Simulation summary

With r2SCAN, we obtain for interstitial O at the Σ9 (221)[1-10] symmetric tilt grain boundary in diamond-cubic Si (most stable interstitial site, charge 0, one solute atom per 1.33 nm²) (remark: not checked against measurements) a segregation energy from an interstitial site in bulk Si (negative if bound) of -0.51 eV.